Calculated properties

Ir (fcc) sigma-9 (114)[1-10] symmetric tilt boundary containing Zn, solute on the Ir site 1.7 Å away from the interface plane, boundary area of 1.25 nm² per solute atom by r2SCAN meta-GGA (remark: this method missed its lab check) -> solute binding energy relative to a substitutional site in bulk Ir, negative if bound -0.12 eV
interfacial Sn in the Ir(111)/Si3N4(0001) coincidence interface (beta polymorph of Si3N4), 1.60 nm² of interface per solute atom, surface cell ratio 25:3, relative rotation 30°, residual Si3N4 strain 3.2% / 3.2% by r2SCAN meta-GGA (remark: not checked against measurements; an idealized interface, with no sites tried inside the Si3N4) -> E_seg at the most favorable segregation site, relative to a substitutional site in bulk Ir (negative if bound) -1.58 eV
Cu segregated to the coincidence interface between Ir(111) and Ti(0001), solute coverage 1 atom per 1.02 nm², 16:13 coincidence cell, 13.9° rotation, Ti strained 2.7% and 2.7% by RPBE (remark: not checked against measurements; an idealized interface, with no sites tried inside the Ti; the interface's composition is only metastable; a lower structure may exist) -> E_seg at the most favorable segregation site, relative to a substitutional site in bulk Ir (negative if bound) -0.30 eV
Mg at the coincidence interface of Ir(111) with Al-terminated α-Al2O3(0001), one solute atom per 0.77 nm², matched at 3:1 surface cells, rotated by 30°, Al2O3 strained by -1.1% and -1.1% by GGA-PBEsol (remark: not checked against measurements; an idealized interface, with no sites tried inside the Al2O3; the cell's two interfaces act on each other across the thin layer) -> E_seg at the most favorable segregation site, relative to a substitutional site in bulk Ir (negative if bound) -0.48 eV
Pd segregant at the O-terminated Ir(111)/SiO2(0001) coincidence interface (SiO2 as α-quartz), 0.83 nm² of interface per solute atom, surface cell ratio 13:4, relative rotation 13.9°, residual SiO2 strain -0.4% / -0.4% by GGA-PBEsol (remark: not checked against measurements; an idealized interface, with no sites tried inside the SiO2; the partner has distorted) -> E_seg at the most favorable segregation site, relative to a substitutional site in bulk Ir (negative if bound) -0.88 eV